Calculated properties

Within r2SCAN+rVV10, PdGeS2Se (space group C2/m) is found to have a ΔEf of -0.45 eV atom⁻¹.